[PBE0-D3(BJ)//ωB97X-D3(BJ)] gaseous GaMe2(SH), name: dimethyl(sulfanyl)gallium (remark: not checked against measurements): vertical IE = 9.46 eV, IE_ad = 8.84 eV, EA (adiabatic) = 0.21 eV, VDE (anion) = 1.14 eV
[B2GP-PLYP-D3(BJ)//ωB97X-D3(BJ)] gaseous AlH(OH)2, name: hydridodihydroxoaluminium (remark: not checked against measurements; an electronic state is unsure): vertical IE = 12.14 eV
[B2GP-PLYP-D3(BJ)//ωB97X-D3(BJ)] gaseous PbF, name: lead monofluoride (remark: not checked against measurements): vertical IE = 7.56 eV, IE_ad = 7.50 eV, vertical electron affinity (VEA) = 0.83 eV, EA (adiabatic) = 0.93 eV, VDE (anion) = 0.97 eV
[PBE0-D3(BJ)//ωB97X-D3(BJ)] gaseous Mo(CO)3(NH3), name: amminetricarbonylmolybdenum (remark: not checked against measurements): vertical IE = 7.50 eV, IE_ad = 7.24 eV, vertical electron affinity (VEA) = 0.73 eV, EA (adiabatic) = 0.83 eV, VDE (anion) = 0.88 eV
[PBE0-D3(BJ)//ωB97X-D3(BJ)] gaseous CoMe, name: methylcobalt (remark: not checked against measurements): vertical IE = 7.48 eV, IE_ad = 7.46 eV, vertical electron affinity (VEA) = 0.57 eV
[CCSD(T)//ωB97X-D3(BJ)] gaseous Ti(SH)4, name: tetrakis(sulfanyl)titanium (remark: not checked against measurements): vertical IE = 9.79 eV, IE_ad = 9.13 eV, vertical electron affinity (VEA) = 1.78 eV
[ωB97M-V//ωB97X-D3(BJ)] gaseous ZrHF2, name: difluorohydridozirconium (remark: not checked against measurements): vertical IE = 8.04 eV, IE_ad = 7.69 eV, vertical electron affinity (VEA) = 0.76 eV, EA (adiabatic) = 0.82 eV, VDE (anion) = 0.87 eV
[PBE0-D3(BJ)//ωB97X-D3(BJ)] gaseous Si(NH2)4, name: tetraaminosilane (remark: not checked against measurements): vertical IE = 8.71 eV, IE_ad = 8.21 eV
[B2GP-PLYP-D3(BJ)//ωB97X-D3(BJ)] gaseous PtMe2, name: dimethylplatinum (remark: not checked against measurements): vertical IE = 8.47 eV, IE_ad = 8.43 eV, EA (adiabatic) = 0.78 eV, VDE (anion) = 1.99 eV
[r2SCAN-D4//ωB97X-D3(BJ)] gaseous NbBr, name: niobium monobromide (remark: not checked against measurements): vertical IE = 7.29 eV, IE_ad = 7.22 eV, vertical electron affinity (VEA) = 1.15 eV
[CCSD(T)//ωB97X-D3(BJ)] gaseous LiI, name: lithium iodide (remark: not checked against measurements): vertical IE = 8.40 eV, IE_ad = 8.17 eV, vertical electron affinity (VEA) = 0.67 eV, EA (adiabatic) = 0.75 eV, VDE (anion) = 0.76 eV
[CCSD(T)//ωB97X-D3(BJ)] gaseous C2F5Br, name: bromopentafluoroethane: vertical IE = 11.81 eV, IE_ad = 11.38 eV
[PBE0-D3(BJ)//ωB97X-D3(BJ)] gaseous ZnCl(iPr-amd), name: chloro(N,N'-diisopropylacetamidinato)zinc (remark: not checked against measurements): vertical IE = 7.65 eV, IE_ad = 7.43 eV, EA (adiabatic) = 0.17 eV, VDE (anion) = 1.41 eV
[B2GP-PLYP-D3(BJ)//ωB97X-D3(BJ)] gaseous TiCl3Br, name: bromotrichlorotitanium: vertical IE = 11.07 eV
[PBE0-D3(BJ)//ωB97X-D3(BJ)] gaseous CrCl2, name: chromium dichloride (remark: not checked against measurements): vertical IE = 9.97 eV, IE_ad = 9.66 eV, vertical electron affinity (VEA) = 2.19 eV, EA (adiabatic) = 2.58 eV, VDE (anion) = 2.84 eV
[ωB97M-V//ωB97X-D3(BJ)] gaseous SiMe2(NHtBu), name: (tert-butylamido)dimethylsilicon (remark: not checked against measurements): vertical IE = 6.42 eV, IE_ad = 5.28 eV, vertical electron affinity (VEA) = 0.25 eV, EA (adiabatic) = 0.93 eV, VDE (anion) = 1.67 eV
[r2SCAN-D4//ωB97X-D3(BJ)] gaseous GeF2, name: difluorogermylene (remark: this method's mean absolute error is over its lab check's limit): vertical IE = 11.66 eV
[B2GP-PLYP-D3(BJ)//ωB97X-D3(BJ)] gaseous CuCl(NMe3), name: chloro(trimethylamine)copper (remark: not checked against measurements; the double hybrid and the other functionals disagree): vertical IE = 9.22 eV, IE_ad = 9.28 eV
[CCSD(T)//ωB97X-D3(BJ)] gaseous V(NH2)4, name: tetraamidovanadium (remark: not checked against measurements; a large triples correction): vertical IE = 7.31 eV, IE_ad = 6.64 eV, VDE (anion) = 1.09 eV
[CCSD(T)//ωB97X-D3(BJ)] gaseous AlMe(NEtMe), name: (ethylmethylamido)(methyl)aluminium (remark: not checked against measurements): vertical IE = 7.08 eV, IE_ad = 5.93 eV, vertical electron affinity (VEA) = 0.74 eV, EA (adiabatic) = 1.08 eV, VDE (anion) = 1.32 eV
[PBE0-D3(BJ)//ωB97X-D3(BJ)] gaseous Si(iPr)3, name: triisopropylsilicon (remark: not checked against measurements): vertical IE = 6.87 eV, IE_ad = 5.87 eV, vertical electron affinity (VEA) = 0.35 eV, VDE (anion) = 1.40 eV
[PBE0-D3(BJ)//ωB97X-D3(BJ)] gaseous MoCpCl2, name: dichloro(cyclopentadienyl)molybdenum (remark: not checked against measurements): vertical IE = 7.56 eV, IE_ad = 7.22 eV, vertical electron affinity (VEA) = 1.42 eV, EA (adiabatic) = 1.62 eV, VDE (anion) = 1.79 eV
[r2SCAN-D4//ωB97X-D3(BJ)] gaseous RuCl2, name: ruthenium dichloride (remark: not checked against measurements): vertical IE = 9.69 eV, IE_ad = 9.43 eV, vertical electron affinity (VEA) = 2.42 eV, EA (adiabatic) = 2.47 eV, VDE (anion) = 2.55 eV
[CCSD(T)//ωB97X-D3(BJ)] gaseous GeMeI, name: iodo(methyl)germanium (remark: not checked against measurements): vertical IE = 8.72 eV, IE_ad = 8.47 eV, EA (adiabatic) = 1.30 eV